| Formula | Symmetry | Case | Functional | Remark | Result |
|---|---|---|---|---|---|
| tetragonal strontium titanium oxide | I4/mcm | Au substitutional on Ti, charge -2, spin 1/2, about C1 symmetry | DD-PBE0 on HSE06 geometries | this charge is never the stable one; some of the distortion may be the host's own | spin population summed over all Au atoms 0.54 electrons; spin population summed over all O atoms 0.36 electrons; spin population summed over all Sr atoms -0.01 electrons; spin population summed over all Ti atoms 0.10 electrons |
| C | Fd-3m | Au on C's site, charge +2, spin 1/2, about C3v symmetry | r2SCAN on HSE06 geometries | - | spin population summed over all Au atoms 0.16 electrons; spin population summed over all C atoms 0.84 electrons |
| diamond cubic Si | Fd-3m | Au on Si's site next to interstitial Fe, charge +1, spin 1, about Cs symmetry | HSE06 | may be spin-contaminated | spin population summed over all Au atoms -0.19 electrons; spin population summed over all Fe atoms 2.88 electrons; spin population summed over all Si atoms -0.69 electrons |